Relaxed structures from a DFT study of these cases:
- HfCl4 adsorbed on a full inhibitor layer of trichloro(propyl)silane (bound by Si(nPr)Cl3 + H* → SiC3H7Cl2* + HCl; 2.5 per nm²) on amorphous HfO2 with 6.7 OH per nm²
- the reaction HfCl4 → HfCl3* + Cl* at a full inhibitor layer of trichloro(propyl)silane (bound by Si(nPr)Cl3 + H* → SiC3H7Cl2* + HCl; 2.5 per nm²) on amorphous HfO2 with 6.7 OH per nm²
- the reaction O-H* + HfCl4 → O-HfCl3* + HCl at a full inhibitor layer of trichloro(propyl)silane (bound by Si(nPr)Cl3 + H* → SiC3H7Cl2* + HCl; 2.5 per nm²) on amorphous HfO2 with 6.7 OH per nm²
- the reaction O-[C3H7Cl2Si]* + HfCl4 → O-HfCl3* + [C3H7Cl2Si]Cl* at a full inhibitor layer of trichloro(propyl)silane (bound by Si(nPr)Cl3 + H* → SiC3H7Cl2* + HCl; 2.5 per nm²) on amorphous HfO2 with 6.7 OH per nm²
- HfCl4 adsorbed on a full inhibitor layer of trichloro(propyl)silane (bound by Si(nPr)Cl3 + H* → SiC3H7Cl2* + HCl; 2.5 per nm²), less one molecule per cell, on amorphous HfO2 with 6.7 OH per nm²
- the reaction O-H* + HfCl4 → O-HfCl3* + HCl at a full inhibitor layer of trichloro(propyl)silane (bound by Si(nPr)Cl3 + H* → SiC3H7Cl2* + HCl; 2.5 per nm²), less one molecule per cell, on amorphous HfO2 with 6.7 OH per nm²
- the reaction O-[C3H7Cl2Si]* + HfCl4 → O-HfCl3* + [C3H7Cl2Si]Cl* at a full inhibitor layer of trichloro(propyl)silane (bound by Si(nPr)Cl3 + H* → SiC3H7Cl2* + HCl; 2.5 per nm²), less one molecule per cell, on amorphous HfO2 with 6.7 OH per nm²

They can include metastable forms and reference structures, such as a clean host or a free molecule. Learned potentials proposed many of the starting structures, and made any amorphous part.

A slab (C6Cl8H26Hf29O63Si2), relaxed in r2SCAN+rVV10 with the first 49 atoms held:
134
Lattice="11.0452 0 0 -0.3012 10.8186 0 0 0 30" pbc="T T F"
H 3.936 6.808 6
O 4.147 7.473 6.655
H 0.503 1.544 7.021
H 2.618 3.776 7.005
O 1.034 0.885 7.479
O 1.971 3.436 7.627
H 6.892 8.544 7.691
O 1.544 9.102 7.87
O 9.528 8.735 8.066
Hf 3.057 7.979 8.209
H 4.377 10.627 8.22
O 2.018 6.307 8.3
O 4.565 9.685 8.312
O 6.901 8.257 8.61
Hf -0.088 9.996 8.559
O 10.165 4.413 8.75
Hf 2.333 1.742 8.914
O 4.261 1.958 8.916
Hf 1.026 4.792 8.981
H 6.879 6.044 8.958
O 9.872 0.572 9.287
O 6.962 5.309 9.578
O 7.571 2.533 9.751
Hf 8.725 8.243 9.782
O 1.72 0.124 9.932
Hf 5.617 9.168 10.042
O 1.548 3.061 10.13
Hf 8.717 4.309 10.109
O 3.958 7.954 10.117
Hf 5.618 2.347 10.356
O 9.403 6.454 10.389
O 10.53 9.066 10.431
O 5.564 0.263 10.567
Hf 8.797 1.012 10.78
O 7.66 9.826 10.836
O 0.983 5.385 10.872
O 5.046 4.194 10.951
O 6.887 7.56 10.973
O 9.74 2.813 11.216
Hf 6.206 5.764 11.69
O 1.466 8.172 11.661
Hf 0.733 10.249 11.7
Hf -0.152 6.857 11.828
Hf 0.517 3.438 11.92
O 7.726 4.499 11.956
O 4.279 2.079 12.061
O 6.846 1.814 12.203
Hf 3.387 7.977 12.179
O 5.192 9.052 12.168
O 9.952 0.186 12.272
O 0.99 1.488 12.348
O 4.19 6.139 12.354
O 10.284 5.041 12.594
O 2.788 10.198 12.574
Hf 5.163 0.311 12.659
Hf 4.034 3.949 12.82
O 9.411 8.131 12.807
Hf 7.387 8.691 12.755
O 2.062 4.026 13.137
O 6.843 6.856 13.469
O 6.708 10.457 13.505
Hf 7.455 3.159 13.584
O 5.799 4.358 13.614
O 0.441 9.921 13.727
O 0.404 6.859 13.897
Hf 10.768 1.075 13.99
O -0.054 3.153 14.194
O 3.007 8.117 14.245
O 8.838 1.771 14.323
O 4.468 0.079 14.579
Hf 10.261 5.142 14.578
O 3.853 2.768 14.717
Hf 10.157 8.634 14.747
Hf 2.249 10.097 14.748
O 8.291 4.737 14.783
H 5.657 5.152 14.85
O 6.458 1.876 14.94
O 7.891 8.735 14.912
O 1.555 1.224 15.061
Hf 1.888 3.34 15.088
O 3.214 5.219 15.111
Hf 7.858 0.191 15.171
Hf 7.524 6.648 15.377
Hf 1.907 6.81 15.352
O 9.58 10.533 15.384
O 9.544 6.858 15.577
O 0.783 5.002 15.818
O 5.748 5.652 15.752
O 0.979 8.647 15.85
Hf 4.796 1.539 15.973
O 6.504 0.167 16.769
O 3.008 10.81 16.752
Hf 4.223 4.977 16.901
O 2.827 3.331 17.047
H 0.494 1.947 17.162
O 5.412 3.214 17.174
O 2.884 6.629 17.173
O 6.826 7.7 17.235
H 6.329 8.529 17.165
H 6.349 3.402 17.314
H 6.264 10.627 17.671
H 9.341 0.91 17.758
Cl 8.087 5.432 17.842
H 0.105 10.346 17.794
H 2.394 3.251 17.91
H 2.877 7.223 17.937
H 9.872 7.722 17.908
C 0.278 1.649 18.193
H 9.384 2.636 18.181
Si 2.396 10.769 18.248
C 9.813 1.657 18.405
C 0.882 0.268 18.451
H 9.225 9.245 18.533
O 4.839 5.668 18.673
C 9.339 8.177 18.75
Si 7.599 7.515 18.758
H 0.733 2.392 18.857
Cl 2.735 8.958 19.196
Cl 3.892 1.246 19.312
H 0.321 6.354 19.29
H 9.554 1.404 19.435
Cl 6.521 9.3 19.466
H 0.344 10.779 19.476
C 10.156 7.983 20.035
H -0.068 8.704 20.027
Cl 2.457 4.301 20.248
H 9.977 5.817 20.231
C 10.747 6.587 20.161
Hf 4.606 5.277 20.504
Cl 7.152 6.502 20.59
H 9.548 8.226 20.912
H 0.335 6.511 21.046
Cl 5.831 3.438 21.285
Cl 4.022 7.046 21.922
